Q: What does GGA-PBE give for orthorhombic Sc$_3$W$_3$Bi$_2$ (Amm2) (under an applied pressure of 2 GPa)?
A: The volume is 20.8 Å3/atom.